Calculated properties

compound, symmetry, system, functional, result
W3Se5Te, "Cm, #8", -, r²SCAN+D3(BJ), volume 21.5 Å³/atom
Au2Nb3, "I4/mmm, #139", "(110)-oriented surface, film thickness 4.8 Å", vdW-DF2, density of states within about 0.2 eV of the Fermi level 0.867 states/eV per atom
CuHf3, "P4/mmm, #123", "(110)-oriented surface, film thickness 11.0 Å", PBEsol, work function 4.04 eV
RuIr, P-3m1, "(10-10) surface, 4.7 Å film", optB88-vdW, work function 5.54 eV